Simulation summary

When iridium ruthenium silicide (IrRuSi2) (Pmn21) is calculated with PBEsol+DMFT, the largest long-lived d-shell local moment in the paramagnetic state is 0.055 μB, the maximum equal-time d-shell moment is 1.406 μB and the mass enhancement factor is 1.060. We ran PBEsol+DMFT on zirconium tantalum molybdenum silicide (ZrTa2MoSi2) (Cm) and found that its largest long-lived d-shell local moment in the paramagnetic state is 0.124 μB, its maximum equal-time d-shell moment is 1.766 μB and its mass enhancement factor is 1.038. We ran PBEsol+DMFT on zirconium palladium phosphide (Zr2PdP3) (P-4m2) and found that its largest long-lived d-shell local moment in the paramagnetic state is 0.026 μB, its maximum equal-time d-shell moment is 0.812 μB and its mass enhancement factor is 1.010. We ran PBEsol+DMFT on intermetallic Pd2Ni4ZnCd5 (I4/mmm) and found that its largest long-lived d-shell local moment in the paramagnetic state is 0.069 μB, its maximum equal-time d-shell moment is 0.898 μB and its mass enhancement factor is 1.285. We ran PBEsol+DMFT on yttrium palladium germanide (Y2Pd2Ge) (Immm) and found that its largest long-lived d-shell local moment in the paramagnetic state is 0.000 μB, its maximum equal-time d-shell moment is 0.748 μB and its mass enhancement factor is 1.007. We ran PBEsol+DMFT on intermetallic Zr4TiGa (P4/mmm) and found that its largest long-lived d-shell local moment in the paramagnetic state is 0.231 μB, its maximum equal-time d-shell moment is 1.664 μB and its mass enhancement factor is 1.059. We ran PBEsol+DMFT on rubidium iron iridium arsenide (Rb2FeIr3As4) (C222) and found that its largest long-lived d-shell local moment in the paramagnetic state is 0.071 μB, its maximum equal-time d-shell moment is 1.686 μB and its mass enhancement factor is 1.120. We ran PBEsol+DMFT on MnCo3 (Pm-3m) and found that its largest long-lived d-shell local moment in the paramagnetic state is 3.004 μB and its maximum equal-time d-shell moment is 3.341 μB. We ran PBEsol+DMFT on intermetallic MnCo2Al4 (R-3m) (remark: not the ground state) and found that its largest long-lived d-shell local moment in the paramagnetic state is 2.768 μB and its maximum equal-time d-shell moment is 3.062 μB. We ran PBEsol+DMFT on intermetallic La2CoSn (R3m) and found that its largest long-lived d-shell local moment in the paramagnetic state is 0.291 μB, its maximum equal-time d-shell moment is 1.517 μB and its mass enhancement factor is 1.220. We ran PBEsol+DMFT on TiMn2Ga (Fm-3m) and found that its largest long-lived d-shell local moment in the paramagnetic state is 2.021 μB and its maximum equal-time d-shell moment is 2.734 μB. We ran PBEsol+DMFT on TaCo2P2 (P-3m1) and found that its largest long-lived d-shell local moment in the paramagnetic state is 0.102 μB, its maximum equal-time d-shell moment is 1.353 μB and its mass enhancement factor is 1.205.